r2SCAN gives Ca2La3V3O13 (space group P63/m) (remark: the magnetic order is undecided) a maximum on-site magnetic moment of 0.47 μB, a saturation magnetization of 0.08 T, an absolute DOS spin polarization at E$_F$ of 100 % and an energy of the lowest non-ferromagnetic order relative to the ferromagnetic state of 3 meV per magnetic atom. r2SCAN predicts that V$_3$C$_2$ (space group #12) (remark: the magnetic order is undecided) has a maximum on-site magnetic moment of 0.25 μB, a saturation magnetization of 0.06 T, an absolute DOS spin polarization at E$_F$ of 11 % and an energy of the lowest non-ferromagnetic order relative to the ferromagnetic state of 1.5 meV per magnetic atom. r2SCAN+rVV10 gives Ba$_2$As (space group #14) a maximum on-site magnetic moment of 0.07 μB and a saturation magnetization of 0.00 T. r2SCAN predicts that HfNbNi$_2$ (space group #123) has a maximum on-site magnetic moment of 0.62 μB, a saturation magnetization of 0.00 T, an absolute DOS spin polarization at E$_F$ of 0.00 % and an energy of the lowest non-ferromagnetic order relative to the ferromagnetic state of -8 meV per magnetic atom. r2SCAN gives La$_2$PdIrO$_6$ (space group #14) a maximum on-site magnetic moment of 0.45 μB, a saturation magnetization of 0.00 T and an energy of the lowest non-ferromagnetic order relative to the ferromagnetic state of -5 meV per magnetic atom. r2SCAN predicts that Y4CoSi2 (space group Cm) (remark: the magnetic order is undecided) has a maximum on-site magnetic moment of 1.49 μB, a saturation magnetization of 0.00 T, an absolute DOS spin polarization at E$_F$ of 0.00 % and an energy of the lowest non-ferromagnetic order relative to the ferromagnetic state of -1.4 meV per magnetic atom. r2SCAN gives Cr4HfTe5 (space group P-6m2) a maximum on-site magnetic moment of 3.86 μB, a saturation magnetization of 0.78 T, an absolute DOS spin polarization at E$_F$ of 90 % and an energy of the lowest non-ferromagnetic order relative to the ferromagnetic state of 18 meV per magnetic atom. r2SCAN+U gives Cu$_5$Cr$_2$TiO$_8$ (space group #12) (remark: the magnetic order is undecided) a maximum on-site magnetic moment of 2.38 μB, a saturation magnetization of 0.00 T and an energy of the lowest non-ferromagnetic order relative to the ferromagnetic state of -33 meV per magnetic atom. r2SCAN+U+rVV10 predicts that TiCO$_3$ (space group #65) has a maximum on-site magnetic moment of 0.45 μB, a saturation magnetization of 0.00 T, an absolute DOS spin polarization at E$_F$ of 0.00 % and an energy of the lowest non-ferromagnetic order relative to the ferromagnetic state of -34 meV per magnetic atom. r2SCAN+U predicts that dimolybdenum pentoxide (space group #66) has a maximum on-site magnetic moment of 1.49 μB, a saturation magnetization of 0.00 T and an energy of the lowest non-ferromagnetic order relative to the ferromagnetic state of -6 meV per magnetic atom. r2SCAN+rVV10 gives BiCrBPTe$_6$ (space group #148) a maximum on-site magnetic moment of 3.10 μB, a saturation magnetization of 0.12 T and an energy of the lowest non-ferromagnetic order relative to the ferromagnetic state of 1 meV per magnetic atom. r2SCAN+rVV10 predicts that CrIr$_2$O$_7$ (space group #14) (remark: the magnetic order is undecided) has a maximum on-site magnetic moment of 1.97 μB, a saturation magnetization of 0.20 T, an absolute DOS spin polarization at E$_F$ of 14 % and an energy of the lowest non-ferromagnetic order relative to the ferromagnetic state of 2 meV per magnetic atom. r2SCAN+rVV10 predicts that MgTiTe (space group P3m1) has a maximum on-site magnetic moment of 1.08 μB, a saturation magnetization of 0.03 T and an absolute DOS spin polarization at E$_F$ of 16 %. r2SCAN gives CoNiPt$_2$ (space group #123) a maximum on-site magnetic moment of 2.19 μB, a saturation magnetization of 0.82 T, an absolute DOS spin polarization at E$_F$ of 68 % and an energy of the lowest non-ferromagnetic order relative to the ferromagnetic state of 34 meV per magnetic atom. r2SCAN+U predicts that CdNi$_3$XeO$_8$ (space group #166) has a maximum on-site magnetic moment of 1.67 μB, a saturation magnetization of 0.00 T and an energy of the lowest non-ferromagnetic order relative to the ferromagnetic state of -2 meV per magnetic atom. r2SCAN+U predicts that NaMg$_5$Ni$_2$O$_8$ (space group #71) (remark: the magnetic order is undecided) has a maximum on-site magnetic moment of 1.70 μB, a saturation magnetization of 0.23 T and an energy of the lowest non-ferromagnetic order relative to the ferromagnetic state of 2 meV per magnetic atom. r2SCAN predicts that CsFe$_2$P$_4$ (space group #70) has a maximum on-site magnetic moment of 2.42 μB, a saturation magnetization of 0.00 T, an absolute DOS spin polarization at E$_F$ of 0.00 % and an energy of the lowest non-ferromagnetic order relative to the ferromagnetic state of -57 meV per magnetic atom. r2SCAN predicts that Cr$_6$PdGa$_4$ (space group #36) has a maximum on-site magnetic moment of 3.15 μB, a saturation magnetization of 0.00 T and an absolute DOS spin polarization at E$_F$ of 0.00 %. r2SCAN+U predicts that MnFeIn2O6 (space group R3m) has a maximum on-site magnetic moment of 3.85 μB, a saturation magnetization of 0.00 T and an energy of the lowest non-ferromagnetic order relative to the ferromagnetic state of -95 meV per magnetic atom. r2SCAN+rVV10 predicts that Ni$_2$N$_3$O$_3$F$_7$ (space group #1) has a maximum on-site magnetic moment of 1.69 μB, a saturation magnetization of 0.00 T and an energy of the lowest non-ferromagnetic order relative to the ferromagnetic state of -89 meV per magnetic atom. r2SCAN predicts that Ga$_2$NbO$_5$ (space group #2) has a maximum on-site magnetic moment of 0.23 μB and a saturation magnetization of 0.02 T. r2SCAN+U predicts that CdNiRhO$_4$ (space group #74) has a maximum on-site magnetic moment of 1.56 μB, a saturation magnetization of 0.14 T, an absolute DOS spin polarization at E$_F$ of 100 % and an energy of the lowest non-ferromagnetic order relative to the ferromagnetic state of 40 meV per magnetic atom. r2SCAN+U predicts that beta-copper diarsenate has a maximum on-site magnetic moment of 0.74 μB, a saturation magnetization of 0.00 T and an energy of the lowest non-ferromagnetic order relative to the ferromagnetic state of -13 meV per magnetic atom. r2SCAN+U gives MnGa$_3$O$_6$ (space group #2) a maximum on-site magnetic moment of 3.27 μB and an energy of the lowest non-ferromagnetic order relative to the ferromagnetic state of -17 meV per magnetic atom.